DFT results

| crystal | space group | system | functional | remark | result |
|---|---|---|---|---|---|
| AuAl | P21/m | interstitial Au, cell with β = 92° | PBEsol + transition-state theory with r2SCAN vibrations | the same calculation in r2SCAN missed its lab check on diffusion in compounds | log10 of the defect's own diffusion coefficient in cm²/s at 300 °C (across (001)) -10.2 |
| a regular In-O bond near the interface of amorphous SiO2 on amorphous InGaZnO4 (model 2) | - | 0.4 Å into the amorphous SiO2 from interface 1, total charge 0, reaction: In-O + H2O → In-OH + H-O | RPBE | one path at one site in one model; the bonds that change differ from those named; an end point may not be fully relaxed; the path dips below its end; not checked against measurements | energy of the final state relative to the neutral site alone and H2O in the gas 2.33 eV |
| Rh(111) with a terrace Cl coverage of 1.0 nm⁻² | - | etch step *RhCl + *Cl → RhCl2(g) (the Rh is an adatom, and takes Cl from the terrace), 0.99 nm² cell | RPBE//r2SCAN+rVV10 | not checked against measurements; its electronic state is in doubt; r2SCAN+rVV10's magnetism here may be an artefact | reaction energy (to the adsorbed products, before desorption) -0.29 eV |
| amorphous In-Ga-Zn oxide (In:Ga:Zn = 3:1:2) | - | O atom (bonded to 2 In, 1 Ga and 1 Zn; 2.34 Å from the defect) at an O vacancy holding one H (charge +1; as H on metal; the missing O was bonded to 2 In, 1 Ga and 1 Zn; nearest metals Zn at 2.0 Å, In at 2.1 Å, Ga at 2.3 Å, In at 2.5 Å and Zn at 3.2 Å) | DFT-r2SCAN | such values missed their lab check; a learned potential made the glass | quadrupole coupling C_Q of ¹⁷O 2.34 MHz; field-gradient asymmetry η 0.59 |